First-principles data

[r²SCAN+rVV10] unsupported 5-cation-layer slab model of the (111) surface of cubic fluorite CeO₂ (Fm-3m), with 1 × (3 O replaced by 2 N) on each face per 51 Å² cell (remark: not checked against measurements): mean surface M–(μ_4-N) bond distance = 2.23 Å, avg. Bader charge of surface N (CN = 4) = -1.34 e, mean surface M–(μ_3-O) bond distance = 2.32 Å, avg. Bader charge of surface O (CN = 3) = -1.21 e, mean surface M–(μ_4-O) bond distance = 2.39 Å, avg. Bader charge of surface O (CN = 4) = -1.23 e